Computed values

LiHC2O2 (#2)
functional: DFT-r2SCAN
average Bader volume of Li: 3.2 Å³
average Bader volume of H: 6.5 Å³
average Bader volume of C: 7.3 Å³
average Bader volume of O: 17.0 Å³

Ba3PtAg2 (#10)
functional: DFT-r2SCAN
ε1 at 633 nm: -1.6
imaginary permittivity ε″ at 633 nm: 8.5